{"formula": "rhombohedral CsBiSSe", "sg": "R3m", "xc": "HSE06", "elastic constant C44 [GPa]": 21.84, "Poisson's ratio (Voigt–Reuss–Hill average)": 0.263, "longitudinal wave velocity of the polycrystalline aggregate [km s⁻¹]": 3.317, "vt (polycrystal) [km s⁻¹]": 1.881, "Debye temperature derived from elastic moduli [K]": 195.5}
{"formula": "tetragonal La₄PS₃", "sg": "I4/mmm", "xc": "SevenNet-l3i5 (machine-learned potential)", "elastic constant C44 [GPa]": 19.76, "highest zone-center phonon frequency of the computed cell [cm^-1]": 262.4, "Poisson's ratio (Voigt–Reuss–Hill average)": 0.313, "longitudinal wave velocity of the polycrystalline aggregate [km s⁻¹]": 4.765, "vt (polycrystal) [km s⁻¹]": 2.488, "Debye temperature derived from elastic moduli [K]": 279.6}
{"formula": "tetragonal WCo₂Pt", "sg": "I4̄m2", "xc": "SevenNet-l3i5 (machine-learned potential)", "elastic constant C44 [GPa]": 93.48, "Poisson's ratio (Voigt–Reuss–Hill average)": 0.419, "longitudinal wave velocity of the polycrystalline aggregate [km s⁻¹]": 4.618, "vt (polycrystal) [km s⁻¹]": 1.725, "Debye temperature derived from elastic moduli [K]": 247.6}
{"formula": "tetragonal Mg₉InGa₂", "sg": "P4/mmm", "xc": "PET-MAD-S 1.6 (machine-learned potential)", "elastic constant C44 [GPa]": 29.76, "Poisson's ratio (Voigt–Reuss–Hill average)": 0.243}
{"formula": "tetragonal TaAl₆", "sg": "I4/mmm", "xc": "EAM (force field)", "remark": "doubtful: it relaxed to a cell whose proportions differ from the given one's by over 8%", "elastic constant C44 [GPa]": 22.64, "Poisson's ratio (Voigt–Reuss–Hill average)": 0.397, "longitudinal wave velocity of the polycrystalline aggregate [km s⁻¹]": 3.986, "vt (polycrystal) [km s⁻¹]": 1.647, "Debye temperature derived from elastic moduli [K]": 216.1}
{"formula": "Li2TiF6", "sg": "P-31m", "xc": "PBEsol", "elastic constant C44 [GPa]": 45.87, "Poisson's ratio (Voigt–Reuss–Hill average)": 0.236, "longitudinal wave velocity of the polycrystalline aggregate [km s⁻¹]": 6.081, "vt (polycrystal) [km s⁻¹]": 3.576, "Debye temperature derived from elastic moduli [K]": 545.3}
{"formula": "Zr2VCo3", "sg": "P63/mmc", "xc": "SevenNet-l3i5 (machine-learned potential)", "elastic constant C44 [GPa]": 24.75, "Poisson's ratio (Voigt–Reuss–Hill average)": 0.381, "longitudinal wave velocity of the polycrystalline aggregate [km s⁻¹]": 5.284, "vt (polycrystal) [km s⁻¹]": 2.315, "Debye temperature derived from elastic moduli [K]": 320.2}
{"formula": "Hg2Zn3Se4Te", "sg": "R3m", "xc": "MACE-MPA-0+D3(BJ) (machine-learned potential)", "elastic constant C44 [GPa]": 11.83, "Poisson's ratio (Voigt–Reuss–Hill average)": 0.366, "longitudinal wave velocity of the polycrystalline aggregate [km s⁻¹]": 3.339, "vt (polycrystal) [km s⁻¹]": 1.535, "Debye temperature derived from elastic moduli [K]": 172.6}
{"formula": "rhombohedral Pb₃Sn₂Se₂Te₃", "sg": "R3m", "xc": "PET-OMat-S (machine-learned potential)", "elastic constant C44 [GPa]": 14.08, "Poisson's ratio (Voigt–Reuss–Hill average)": 0.321}
{"formula": "tetragonal VMn₂Zn", "sg": "P4/mmm", "xc": "SevenNet-l3i5 (machine-learned potential)", "remark": "doubtful: it relaxed to a cell whose proportions differ from the given one's by over 8%", "elastic constant C44 [GPa]": 77.41, "Poisson's ratio (Voigt–Reuss–Hill average)": 0.343, "longitudinal wave velocity of the polycrystalline aggregate [km s⁻¹]": 5.046, "vt (polycrystal) [km s⁻¹]": 2.466, "Debye temperature derived from elastic moduli [K]": 355.9}
{"formula": "tetragonal ZnGa₂Po₄", "sg": "I4̄2m", "xc": "PET-MAD-S 1.6 (machine-learned potential)", "elastic constant C44 [GPa]": 23.23, "Poisson's ratio (Voigt–Reuss–Hill average)": 0.270, "longitudinal wave velocity of the polycrystalline aggregate [km s⁻¹]": 2.740, "vt (polycrystal) [km s⁻¹]": 1.539, "Debye temperature derived from elastic moduli [K]": 159.1}
{"formula": "tetragonal Hf₂PdCu₂", "sg": "P4/mbm", "xc": "SevenNet-l3i5 (machine-learned potential)", "remark": "doubtful: it relaxed to a cell whose proportions differ from the given one's by over 8%", "elastic constant C44 [GPa]": 50.07, "Poisson's ratio (Voigt–Reuss–Hill average)": 0.389, "longitudinal wave velocity of the polycrystalline aggregate [km s⁻¹]": 4.214, "vt (polycrystal) [km s⁻¹]": 1.799, "Debye temperature derived from elastic moduli [K]": 237.9}
{"formula": "monoclinic CaSc₂Zn₉", "sg": "C2/m", "xc": "MACE-MPA-0 (machine-learned potential)", "elastic constant C44 [GPa]": 39.36, "Poisson's ratio (Voigt–Reuss–Hill average)": 0.269, "longitudinal wave velocity of the polycrystalline aggregate [km s⁻¹]": 4.552, "vt (polycrystal) [km s⁻¹]": 2.559, "Debye temperature derived from elastic moduli [K]": 328.8}
{"formula": "trigonal YAlSi₂", "sg": "P3̄m1", "xc": "MACE-MPA-0 (machine-learned potential)", "elastic constant C44 [GPa]": 50.67, "Poisson's ratio (Voigt–Reuss–Hill average)": 0.297, "longitudinal wave velocity of the polycrystalline aggregate [km s⁻¹]": 6.179, "vt (polycrystal) [km s⁻¹]": 3.319, "Debye temperature derived from elastic moduli [K]": 408.9}
{"formula": "rhombohedral SbScO₃", "sg": "R3m", "xc": "SevenNet-l3i5+D3(BJ) (machine-learned potential)", "elastic constant C44 [GPa]": 23.47, "Poisson's ratio (Voigt–Reuss–Hill average)": 0.327, "longitudinal wave velocity of the polycrystalline aggregate [km s⁻¹]": 5.156, "vt (polycrystal) [km s⁻¹]": 2.616, "Debye temperature derived from elastic moduli [K]": 356.0}
{"formula": "tetragonal Zr₂VAuN", "sg": "P4/mmm", "xc": "SevenNet-l3i5 (machine-learned potential)", "elastic constant C44 [GPa]": 35.65, "Poisson's ratio (Voigt–Reuss–Hill average)": 0.356}